- NiIrCaP$_{2}$ (No. 119), (100) slab, film 5.9 angstroms in thickness: DFT (LDA) density of electronic states g(E) within roughly 0.2 eV on either side of the Fermi level 0.567 states/eV per atom
- Cr$_{2}$WTa (No. 225), (110) slab, film 4.3 angstroms in thickness: r2SCAN+rVV10 density of electronic states g(E) within roughly 0.2 eV on either side of the Fermi level 1.180 states/eV per atom
- SrNi2Ga2 (Fddd), (001) surface, 9.4 Å film: optPBE-vdW density of electronic states g(E) within roughly 0.2 eV on either side of the Fermi level 0.670 states/eV per atom
- Zn$_{4}$Ag$_{3}$Pt (No. 123): DFT (r2SCAN) density of electronic states g(E) within roughly 0.2 eV on either side of the Fermi level 0.272 states/eV per atom
- AgPt$_{2}$ (No. 164), (0001) slab, film 14.0 angstroms in thickness: HISS density of electronic states g(E) within roughly 0.2 eV on either side of the Fermi level 0.516 states/eV per atom
- Ru$_{4}$Zr$_{3}$Sc (No. 166), (10$\bar{1}$0) slab, film 5.3 angstroms in thickness: DFT-PBEsol density of electronic states g(E) within roughly 0.2 eV on either side of the Fermi level 0.850 states/eV per atom
- Ni$_{3}$Ta, (0001) thin film, roughly 13 angstroms thick: DFT (LDA) density of electronic states g(E) within roughly 0.2 eV on either side of the Fermi level 0.436 states/eV per atom
- Sc2InN (Cmcm), (001) surface, 11.2 Å film: MS1 density of electronic states g(E) within roughly 0.2 eV on either side of the Fermi level 0.556 states/eV per atom
- Nb$_{3}$TiCN$_{3}$ (No. 160), (11$\bar{2}$0) slab, film 4.6 angstroms in thickness: hybrid DFT (HSE06) density of electronic states g(E) within roughly 0.2 eV on either side of the Fermi level 0.428 states/eV per atom
- Pd$_{2}$Mo (No. 166), (0001) slab, film 20.2 angstroms in thickness: rVV10 density of electronic states g(E) within roughly 0.2 eV on either side of the Fermi level 1.130 states/eV per atom
- W3Mo2 (Fmmm), (010) surface, 8.9 Å film: r2SCAN+rVV10 (remark: doubtful) density of electronic states g(E) within roughly 0.2 eV on either side of the Fermi level 0.781 states/eV per atom
- InZnZr$_{4}$ (No. 12): HISS density of electronic states g(E) within roughly 0.2 eV on either side of the Fermi level 0.569 states/eV per atom
- Al$_{3}$PtY$_{3}$Si$_{2}$ (No. 189), (10$\bar{1}$0) slab, film 5.9 angstroms in thickness: MS-B86bl density of electronic states g(E) within roughly 0.2 eV on either side of the Fermi level 0.327 states/eV per atom
- ScLa$_{4}$ (No. 139), (110) slab, film 7.7 angstroms in thickness: DFT-PBEsol density of electronic states g(E) within roughly 0.2 eV on either side of the Fermi level 1.772 states/eV per atom
- AlIn$_{2}$Sb$_{3}$ (No. 59), (001) slab, film 10.5 angstroms in thickness: WC density of electronic states g(E) within roughly 0.2 eV on either side of the Fermi level 0.370 states/eV per atom
- In$_{8}$Mg, (001) thin film, around 10 angstroms thick, outermost indium swapped out for aluminum: hybrid DFT (HSE06) (remark: doubtful) density of electronic states g(E) within roughly 0.2 eV on either side of the Fermi level 0.335 states/eV per atom
- Rb2AcOsO6 (Fm-3m): DFT-PBEsol density of electronic states g(E) within roughly 0.2 eV on either side of the Fermi level 0.465 states/eV per atom, G$_{VRH}$ 47.75 GPa, E$_{VRH}$ 125.1 GPa, elastic stiffness constant C$_{11}$ 233.4 GPa, elastic stiffness constant C$_{12}$ 48.25 GPa, elastic stiffness constant C$_{44}$ 29.63 GPa
- Ir$_{3}$Nb$_{2}$Mg (No. 123), (110) slab, film 4.1 angstroms in thickness: HSE03 (remark: doubtful) density of electronic states g(E) within roughly 0.2 eV on either side of the Fermi level 0.586 states/eV per atom
- Ag$_{7}$Pd$_{2}$ (No. 162), (0001) slab, film 6.9 angstroms in thickness: r2SCAN+SOC (remark: doubtful) density of electronic states g(E) within roughly 0.2 eV on either side of the Fermi level 0.444 states/eV per atom
- Mo$_{3}$V$_{3}$Sb$_{2}$ (No. 155), (10$\bar{1}$0) slab, film 4.1 angstroms in thickness: DFT-PBEsol density of electronic states g(E) within roughly 0.2 eV on either side of the Fermi level 0.868 states/eV per atom
- MnBiSe2Br, (001) film, about 13 Å thick, with As for the outermost Bi: DFT (r2SCAN) density of electronic states g(E) within roughly 0.2 eV on either side of the Fermi level 0.162 states/eV per atom, DOS spin polarization near E$_{F}$ 65.02 %, largest local spin magnetic moment μ$_{spin}$ 4.501 Bohr magnetons
- Sn$_{2}$TaS$_{2}$Se$_{4}$ (No. 12): DFT (LDA) density of electronic states g(E) within roughly 0.2 eV on either side of the Fermi level 0.224 states/eV per atom
- SnGa$_{2}$Mn$_{2}$ (No. 164), (10$\bar{1}$0) slab, film 11.3 angstroms in thickness: DFT (r2SCAN) density of electronic states g(E) within roughly 0.2 eV on either side of the Fermi level 0.439 states/eV per atom, DOS spin polarization near E$_{F}$ -14.77 %, largest local spin magnetic moment μ$_{spin}$ 3.982 Bohr magnetons
- AlV$_{2}$N (No. 194), (11$\bar{2}$0) slab, film 7.1 angstroms in thickness: r2SCAN+D3(BJ) density of electronic states g(E) within roughly 0.2 eV on either side of the Fermi level 0.723 states/eV per atom
- ZnRhY (No. 189): DFT (r2SCAN) density of electronic states g(E) within roughly 0.2 eV on either side of the Fermi level 0.490 states/eV per atom
- In$_{5}$ZnMg$_{4}$ (No. 2), (001) slab, film 13.5 angstroms in thickness: hybrid DFT (HSE06) (remark: doubtful) density of electronic states g(E) within roughly 0.2 eV on either side of the Fermi level 0.349 states/eV per atom
- AuPd$_{2}$Ca$_{3}$ (No. 123), (110) slab, film 7.4 angstroms in thickness: hybrid DFT (HSE06) density of electronic states g(E) within roughly 0.2 eV on either side of the Fermi level 0.272 states/eV per atom
- TaHf$_{2}$S$_{3}$Se$_{3}$ (No. 146): r2SCAN-L density of electronic states g(E) within roughly 0.2 eV on either side of the Fermi level 0.422 states/eV per atom
- Al$_{5}$CuCo$_{2}$Ru$_{2}$ (No. 123), (101) slab, film 11.6 angstroms in thickness: DFT-PBEsol density of electronic states g(E) within roughly 0.2 eV on either side of the Fermi level 0.534 states/eV per atom, largest local spin magnetic moment μ$_{spin}$ 1.429 Bohr magnetons
- CuAg (No. 166): rMS-RPBEl density of electronic states g(E) within roughly 0.2 eV on either side of the Fermi level 0.286 states/eV per atom, Fermi-surface average of v$_{F}$ 12.21 10⁵ m/s
- AlGa$_{2}$Zr (No. 119), (100) slab, film 5.8 angstroms in thickness: HISS density of electronic states g(E) within roughly 0.2 eV on either side of the Fermi level 0.571 states/eV per atom
- Pt$_{8}$Mo (No. 139), (110) slab, film 11.8 angstroms in thickness: DFT-PBEsol density of electronic states g(E) within roughly 0.2 eV on either side of the Fermi level 1.042 states/eV per atom